Computed values

cubic Cd3ZnTe4 [P-43m], under uniaxial strain of -2.4% in the [110] direction / DFT-PBE / energy difference ΔE with respect to the unstrained lattice: 2.486 meV/atom / uniaxial stress (tension positive): -1.068 GPa
BaTiO3 [Amm2], -2.4% biaxial strain in the (001) plane / DFT-PBEsol / energy difference ΔE with respect to the unstrained lattice: 17.76 meV/atom / mean in-plane normal stress in the tension-positive convention: -9.364 GPa